[HSE06] near-interface H interstitial in the m-HfO2(001)/a-SiO2 stack, 0.5 Å into the amorphous SiO2 from interface 1, bonded to 1 O at charge +1, bonded to 2 Hf at charge -1 (remark: one site in one model; a metastable level; the H stays a proton, with its electrons on the stack's own atoms; this method missed its lab check): optical charge-transition level (0 → +1) above EV of m-HfO2 = 4.16 eV, Franck-Condon relaxation energy in charge state +1 after the vertical transition from 0 = 1.22 eV, mass-weighted structural difference between the equilibrium geometries in charge states +1 and 0 = 3.5 amu^½ Å